Computed values

With HSE06 hybrid DFT, we obtain for delta′-dititanium nitride a calculated energy band gap of 0.00 eV.
As measured, HgSe (zinc blende, F-43m) has a hole mass of 0.78 m_e (single value). Calculations on mercury selenide (P3221) with HSE06 hybrid DFT (remark: doubtful: two programs disagree under PBEsol) yield a harmonic average of the effective mass of holes over crystal directions of 4.289 m_e.
With PBEsol+DMFT, we obtain for Mn2Pt3Ni3 (P1) a maximum dynamically screened moment of a d shell in the paramagnetic state of 3.418 Bohr magnetons and a largest instantaneous d-shell magnetic moment of 3.611 Bohr magnetons.
With HSE06 hybrid DFT, we obtain for Ag2CaSiS4 (Pmn21) (+3% biaxial strain in the (001) plane, other dimensions held) a calculated minimum vertical band gap of 3.110 eV and a median of the optical transition energies of 7.084 eV.